First-principles data

* clean anatase TiO2(101) surface, surface Ti atom (bonded to 5 O, and to Br of the adsorbate; 0.8 Å below the adsorbate-free surface's top heavy atom) beside intact adsorbed HBr, areal coverage of 0.86 per square nanometer: r²SCAN on r²SCAN+rVV10 geometries (remark: at best metastable, as a reacted form is lower) ground-state partial charge on Ti from Bader analysis 2.26 e, Bader charge of Ti with the core hole (hole charge included) 2.06 e